Calculated properties

We ran PBE+D3(BJ) on tetradymite-type Sb2SeTe2 (-1.6% biaxial strain in the (0001) plane) and found that its lowest optical phonon frequency at Γ (imaginary shown as negative) is 49.52 1/cm.
When Ti3Co3SiGe2 (P-62m) is calculated with PET-OMat-S (machine-learned potential), the lowest optical phonon frequency at Γ (imaginary shown as negative) is 42.10 1/cm.
When hexagonal close-packed zinc (+0.75% biaxial strain in the (11-20) plane) is calculated with DFT (PBEsol), the lowest optical phonon frequency at Γ (imaginary shown as negative) is 73.77 1/cm.
We ran DFT (PBEsol) on rhombohedral GaAlO3 (R32, rhombohedral) (+1.5% biaxial strain in the (0001) plane, other dimensions held) and found that its lowest optical phonon frequency at Γ (imaginary shown as negative) is 178.8 1/cm, its mean electronic dielectric constant ε∞ is 3.858, its n_avg (long-wavelength limit, mean over directions) is 1.964 and its double refraction (ne − no) is -0.036.
We ran DFT (PBE) on cubic HfO2 (Fm-3m) and found that its lowest optical phonon frequency at Γ (imaginary shown as negative) is 230.9 1/cm.
When hexagonal TiReSi (P-62m, hexagonal) (+1% uniaxial strain along [0001]) is calculated with SevenNet-l3i5 (machine-learned potential), the lowest optical phonon frequency at Γ (imaginary shown as negative) is 83.70 1/cm.
When orthorhombic SrBiO2I (Cmcm, orthorhombic) (-0.5% biaxial strain in the (010) plane) is calculated with DFT (PBEsol), the lowest optical phonon frequency at Γ (imaginary shown as negative) is 55.85 1/cm, the mean electronic dielectric constant ε∞ is 5.070 and the n_avg (long-wavelength limit, mean over directions) is 2.252.
When rhombohedral ordered Mg0.5Zn0.5O (R-3m, rhombohedral) (+2.4% biaxial strain in the (0001) plane) is calculated with PBE+D3 (remark: doubtful), the lowest optical phonon frequency at Γ (imaginary shown as negative) is 163.8 1/cm.
When CdI2-type MgI2 (P-3m1) (+1.6% biaxial strain in the (0001) plane) is calculated with DFT-LDA, the lowest optical phonon frequency at Γ (imaginary shown as negative) is 68.00 1/cm.
We ran PET-MAD-S 1.6 (machine-learned potential) on Pb2SbBr (P4/mmm) and found that its lowest optical phonon frequency at Γ (imaginary shown as negative) is -42.35 1/cm.
When β-tin (-2.4% uniaxial strain along [110]) is calculated with DFT (PBEsol), the lowest optical phonon frequency at Γ (imaginary shown as negative) is 49.89 1/cm.
When monoclinic La4PdZnO8 (C2/m, monoclinic) is calculated with MACE-MPA-0 (machine-learned potential), the lowest optical phonon frequency at Γ (imaginary shown as negative) is -157.5 1/cm.
When orthorhombic KLaHf2O6 (Amm2, orthorhombic) is calculated with MACE-MPA-0 (machine-learned potential), the lowest optical phonon frequency at Γ (imaginary shown as negative) is -30.72 1/cm.
When Al3PAs2 (Imm2) (at 1.5 GPa) is calculated with GFN1-xTB (tight binding), the lowest optical phonon frequency at Γ (imaginary shown as negative) is 63.95 1/cm.
When a sheet of iron(II) bromide is calculated with RPBE, the lowest optical phonon frequency at Γ (imaginary shown as negative) is 78.51 1/cm.
We ran PET-OMAD-S (machine-learned potential) on trigonal Zn3SeTe2 (P3m1, trigonal) and found that its lowest optical phonon frequency at Γ (imaginary shown as negative) is 38.48 1/cm.